Calculated properties

Q: What does GLLB-SC give for ScGa2AlN4 [Pm] (strained +2.25% in shear between [100] and [010])?
A: The CBM effective mass is 0.29 m_0.